Simulation summary

* reaction Ru(cod)(CO)3* → Ru(CO)3* + cod* on Ru(0001) precovered with 10.1 H per nm², 1.59 nm² cell, cod: 1,5-cyclooctadiene: harmonic transition-state theory on optB88-vdW//rev-vdW-DF2 (remark: the same calculation in rev-vdW-DF2 missed its lab check on clean surfaces' barriers; the search may have missed a lower arrangement of the layer; only an estimate, as no saddle converged; may be too fast, as any rise to the separated fragments isn't counted) log10 of the reactive sticking probability at 300 °C, assuming no blocking by the layer -0.2
* reaction Ir(C2H4)2(Cp)* → Ir(C2H4)2* + (Cp)* on Ir(111) precovered with 1.2 (Cp) per nm², A = 1.61 nm²: harmonic transition-state theory on RPBE//rev-vdW-DF2 (remark: any barrier to entering the layer is left out; DFT didn't follow the whole path; may be too fast, as any rise to the separated fragments isn't counted) log10 of the reactive sticking probability at 300 °C, assuming no blocking by the layer -23.1
* the reaction SiH3CH3* → SiH2CH3* + H* on Co/Si-terminated CoSi(100) precovered with 3.2 Me-amd per nm², 1.56 nm² cell, Me-amd: N,N'-dimethylacetamidinate: harmonic transition-state theory on r2SCAN+rVV10//rev-vdW-DF2 (remark: the same calculation in rev-vdW-DF2 missed its lab check on clean surfaces' barriers; the layer has a lower arrangement that the search missed; the slab's lower magnetic state isn't used) log10 of the reactive sticking probability at 300 °C, assuming no blocking by the layer -3.6
* transfer of one hydrogen atom from Si3H8* to the surface, leaving SiH3SiH2SiH2*, on NiSi(111) (Ni/Si-terminated, 1.7 preadsorbed CH2CHCH2/nm²), A = 1.16 nm²: harmonic transition-state theory on optB88-vdW//rev-vdW-DF2 (remark: the same calculation in rev-vdW-DF2 missed its lab check on clean surfaces' barriers; the saddle has no imaginary mode on a rigid slab; any barrier to entering the layer is left out; the saddle is mainly another motion than the bond's breaking) log10 of the reactive sticking probability at 300 °C, assuming no blocking by the layer -0.1
* the reaction SiH3CH3* → CH3* + SiH3* on Si-terminated TaSi2(10-12) precovered with 6.5 I per nm², 1.53 nm² cell: harmonic transition-state theory on r2SCAN+rVV10//rev-vdW-DF2 (remark: the same calculation in rev-vdW-DF2 missed its lab check on clean surfaces' barriers; the barrier may be far too high, as the path may not begin at the reactant's lowest pose; the surface itself rearranges; the search may have missed a lower arrangement of the layer; only an estimate, as no saddle converged) log10 of the reactive sticking probability at 300 °C, assuming no blocking by the layer -19.0
* the reaction I2* → 2 I* on Si-terminated MnP-type RhSi(011) (axes b < a < c) precovered with 8.8 Cl per nm², 1.58 nm² cell: harmonic transition-state theory on rev-vdW-DF2 (remark: this method missed its lab check on clean surfaces' barriers; the saddle has no imaginary mode on a rigid slab; any barrier to entering the layer is left out) log10 of the reactive sticking probability at 300 °C, assuming no blocking by the layer -2.5
* splitting of surface-bound SiH2I2 into adsorbed SiHI2 and one hydrogen adatom on the silicon-terminated (110) face of Mo3Si precovered with 8.9 chlorine atoms per square nanometer, A = 1.35 nm²: harmonic transition-state theory on r2SCAN+rVV10//rev-vdW-DF2 (remark: the same calculation in rev-vdW-DF2 missed its lab check on clean surfaces' barriers; the barrier may be too high, as the path starts above the reactants' lowest state; the surface itself rearranges; the layer rearranges into a higher form than its reference, and a lower one may exist) log10 of the reactive sticking probability at 300 °C, assuming no blocking by the layer -24.8
* reaction Ni(CH2CHCH2)(Cp)* → Ni(CH2CCH2)(Cp)* + H* on Si-terminated NiSi2(111) precovered with 2.6 N(CH3)2 per nm², A = 1.15 nm²: harmonic transition-state theory on RPBE//rev-vdW-DF2 (remark: may be too fast, as any rise to the separated fragments isn't counted) log10 of the reactive sticking probability at 300 °C, assuming no blocking by the layer -25.0
* reaction Mo((CH3)3CN)2(N(CH3)2)2* → Mo((CH3)3CN)2(CH3NCH2)(N(CH3)2)* + H* on Mo(321) precovered with 1.8 (CH3)3CN per nm², A = 1.67 nm²: harmonic transition-state theory on RPBE//rev-vdW-DF2 (remark: may be too fast, as any rise to the separated fragments isn't counted) log10 of the reactive sticking probability at 300 °C, assuming no blocking by the layer -31.6
* the reaction Cu(hfac)(cod)* → Cu(cyclo[CH2CH2CHCHCH2CHCHCH])(hfac)* + H* on Al-terminated θ-CuAl2(001) precovered with 13.7 H per nm², 1.83 nm² cell, cod: 1,5-cyclooctadiene, hfac: hexafluoroacetylacetonate: harmonic transition-state theory on RPBE//rev-vdW-DF2 (remark: the surface itself rearranges; the layer rearranges into a higher form than its reference, and a lower one may exist; may include a further rebuilding of the surface; any barrier to entering the layer is left out; may be too fast, as any rise to the separated fragments isn't counted) log10 of the reactive sticking probability at 300 °C, assuming no blocking by the layer -19.2
* cleavage of SiH2Cl2* into SiHCl2* and H* on CsCl-structured RuSi(110) with Ru/Si termination and 7.2 preadsorbed Cl per nm², A = 0.97 nm²: harmonic transition-state theory on rev-vdW-DF2 (remark: this method missed its lab check on clean surfaces' barriers; the surface itself rearranges) log10 of the reactive sticking probability at 300 °C, assuming no blocking by the layer -2.3
* elementary step MoBr4* → MoBr3* + Br* on tetragonal MoSi2(112) (Si termination) with N(CH3)2 pre-adsorbed at 4.0 per nm², A = 1.24 nm²: harmonic transition-state theory on RPBE//rev-vdW-DF2 (remark: the surface itself rearranges; the layer rearranges into a higher form than its reference, and a lower one may exist; the path may rise further; only an estimate, as no saddle converged; may be too fast, as any rise to the separated fragments isn't counted) log10 of the reactive sticking probability at 300 °C, assuming no blocking by the layer -43.9
* reaction Ni(iPr-amd)2* → Ni(iPr-amd)* + iPr-amd* on Al/Ni-terminated NiAl(110) precovered with 12.2 Al per nm², 1.64 nm² cell, iPr-amd: N,N'-diisopropylacetamidinate: harmonic transition-state theory on r2SCAN+rVV10//rev-vdW-DF2 (remark: the same calculation in rev-vdW-DF2 missed its lab check on clean surfaces' barriers; the saddle has no imaginary mode on a rigid slab; the surface itself rearranges; may be too fast, as any rise to the separated fragments isn't counted) log10 of the fraction of gas-phase collisions with the surface that lead to reaction at 300 °C 0.0
* elementary step Al(CH3)3* → Al(CH3)2* + CH3* on IrAl(110) (Al/Ir termination) precovered with 7.8 Cl per nm², A = 1.02 nm²: harmonic transition-state theory on r2SCAN+rVV10//rev-vdW-DF2 (remark: the same calculation in rev-vdW-DF2 missed its lab check on clean surfaces' barriers; the layer rearranges into a higher form than its reference, and a lower one may exist; any barrier to entering the layer is left out; only an estimate, as no saddle converged) log10 of the reactive sticking probability at 300 °C, assuming no blocking by the layer -0.5
* the reaction RhCl(CO)2* → RhCl(CO)* + CO* on Rh(211) precovered with 10.3 B per nm², 1.07 nm² cell: harmonic transition-state theory on optB88-vdW//rev-vdW-DF2 (remark: the same calculation in rev-vdW-DF2 missed its lab check on clean surfaces' barriers; may be too fast, as any rise to the separated fragments isn't counted) log10 of the fraction of gas-phase collisions with the surface that lead to reaction at 300 °C 0.0
* decomposition of adsorbed Si3H8 to adsorbed SiH3SiHSiH3 and adsorbed H on silicon-terminated tetragonal WSi2(112) with 14.5 extra silicon atoms preadsorbed per square nanometer, A = 1.24 nm²: harmonic transition-state theory on r2SCAN+rVV10//rev-vdW-DF2 (remark: the same calculation in rev-vdW-DF2 missed its lab check on clean surfaces' barriers; the surface itself rearranges; the layer rearranges into a lower form than its reference; the search may have missed a lower arrangement of the layer) log10 of the fraction of gas-phase collisions with the surface that lead to reaction at 300 °C -0.8
* H elimination from adsorbed Nb(CH3)3Cl2 to adsorbed Nb(CH2)(CH3)2Cl2 on Si-terminated NbSi2(10-12) already carrying 9.8 H/nm², A = 1.53 nm²: harmonic transition-state theory on rev-vdW-DF2 (remark: this method missed its lab check on clean surfaces' barriers; the surface itself rearranges; the layer rearranges into a higher form than its reference, and a lower one may exist; may be too fast, as any rise to the separated fragments isn't counted) log10 of the reactive sticking probability at 300 °C, assuming no blocking by the layer -3.7
* reaction Sc(Me-amd)3* → Sc(CH3NC(CH3)NCH2)(Me-amd)2* + H* on Al/Sc-terminated Al3Sc(111) precovered with 10.3 Sc per nm², 2.03 nm² cell, Me-amd: N,N'-dimethylacetamidinate: harmonic transition-state theory on rev-vdW-DF2 (remark: this method missed its lab check on clean surfaces' barriers; the barrier may be too high, as the path starts above the reactants' lowest state; the surface itself rearranges; may be too fast, as any rise to the separated fragments isn't counted) log10 of the fraction of gas-phase collisions with the surface that lead to reaction at 300 °C 0.0
* the reaction HF* → F* + H* on Si-terminated C54-TiSi2(111) precovered with 15.4 F per nm², 1.36 nm² cell: harmonic transition-state theory on optB88-vdW//rev-vdW-DF2 (remark: the same calculation in rev-vdW-DF2 missed its lab check on clean surfaces' barriers; the layer has a lower arrangement that the search missed; the surface itself rearranges; counts from the reactant's rearranged layer; may include a further rebuilding of the surface) log10 of the reactive sticking probability at 300 °C, assuming no blocking by the layer -3.6
* the reaction Ru(tmm)(CO)3* → Ru(CH2C(CH)CH2)(CO)3* + H* on Al-terminated RuAl(100) precovered with 22.3 Ru per nm², 1.61 nm² cell, tmm: trimethylenemethane: harmonic transition-state theory on optB88-vdW//rev-vdW-DF2 (remark: the same calculation in rev-vdW-DF2 missed its lab check on clean surfaces' barriers; the program warned about an electronic state; the search may have missed a lower arrangement of the layer; may be too fast, as any rise to the separated fragments isn't counted) log10 of the fraction of gas-phase collisions with the surface that lead to reaction at 300 °C 0.0